Calculated properties

Compound & Space group & System & Theory & Remark & Result \\
\hline
GdP₅ & P2₁/m, #11 & La_Gd, 1 in 6 & PBEsol & doubtful & total spin moment per cell 34.73 μB; maximum site-projected spin moment 6.961 μB \\
CaScSe₂ & P4/mmm, #123 & (110) surface, 14.0 Å film & r²SCAN & - & γ_surf 0.43 J/m2 \\
GeBi4Te7 & P-3m1 & Nb substituting for Bi (site 2 of 2), 1 in 12 & HSE06 & doubtful: it includes the strain energy of another functional's geometry & substitutional energy 0.15 eV \\
Ga₃In₃SSe₅ & Cm, #8 & - & HISS & - & calculated direct band gap 1.925 eV \\
Sr3CaRh2Ag2N2 & Fmmm & - & r²SCAN & - & average distance d_avg from Sr to the 2 nearest atoms 2.689 Å \\
SnGe4S2Se3 & R3m & (11-20) surface, 3.9 Å film & PBEsol & - & γ_surf 0.24 J/m2 \\
Fe₂Pt₃V & - & (110) thin film, about 8 Å thick ({110} on the underlying tetragonal axes), with Os for the outermost Fe & PBEsol & doubtful & average nearest-neighbor distance ⟨d_NN⟩ 2.587 Å; geometric thickness (center to center of the outermost atoms) 5.870 Å; distance from a substituted site to the nearest host atom in the film 2.540 Å \\
Ir₃Rh₂ & I4/mmm, #139 & - & PBEsol+DMFT & - & calculated energy band gap 0.00 eV \\